crystal, symmetry, theory, remark, energy of formation [eV per atom], experiment
CaAs₂O₆, "P3̄1m, #162", MS2, doubtful: it includes the strain energy of another functional's geometry, -1.8, -
Sc₃In₃AlN₇, "R3m, #160", DFT (PBEsol), -, -0.9, -
Al₇P₂Bi₃Sb₂, "R3m, #160", DFT-LDA, -, -0.2, -
RuWN, Imma, BEEF-vdW, -, 0.2, -
TaNb₆VSe₄, "I4mm, #107", PET-OMat-S (machine-learned potential), doubtful: it includes the strain energy of another functional's geometry, -0.5, -
CaMnS₂O₈, "C2/m, #12", r2SCAN meta-GGA, -, -2.1, -
CaBr₂ (calcium bromide), "Fm3̄m, #225", DFT (PBEsol), -, -2.1, CaBr2 (Pnnm): formation enthalpy -161.3 kcal/mol
Au₂NiIn, "I4̄m2, #119", SevenNet-0 (machine-learned potential), -, -0.1, -
Mg₃Sc₂Fe, "P4/mmm, #123", DFT-LDA, -, -0.1, -
ScKF4, P4/mmm, WC, -, -3.5, -
In₄NP₂Sb, "P4̄m2, #115", r2SCAN meta-GGA, -, -0.1, -
FrNa2AsS4, I-42m, r²SCAN+D3(BJ), -, -1.0, -
KClF, "I4/mmm, #139", DFT (PBEsol), -, -1.9, -
RbCs₂P, "Fm3̄m, #225", MACE-MPA-0+D3(BJ) (machine-learned potential), -, -0.1, -
SrHfIr2Al, I-4m2, DFT-LDA, -, -0.7, -
Na₂Ga₂SSe₃, "C2, #5", r²SCAN+D3(BJ), doubtful: it includes the strain energy of another functional's geometry, -1.1, -